DFT results

We ran PET-OMAD-S (machine-learned potential) on Ti3Mo5 (space group C2) (remark: without LO-TO splitting) and found that its highest Γ-point phonon frequency is 285 1/cm.
When CaB2HfO6 (space group R-3c) is calculated with GGA-PBEsol (remark: without LO-TO splitting), the highest Γ-point phonon frequency is 1238 1/cm.
We ran HSE06 hybrid DFT on Li2LaS3 (space group P-3m1) (remark: without LO-TO splitting) and found that its highest Γ-point phonon frequency is 271 1/cm.
When Ba4SnSiSe8 (space group Pm) is calculated with MACE-MPA-0 (machine-learned potential) (remark: without LO-TO splitting), the highest Γ-point phonon frequency is 401 1/cm.